Simulation summary

Formula  Symmetry  System  Theory  Remark  Highest phonon wavenumber at q = 0 (without LO–TO splitting) [cm-1]
Ag2TiCrS4  P2/m  on the lattice of Na2TiCrS4  MACE-MPA-0 (machine-learned potential)  without LO-TO splitting  282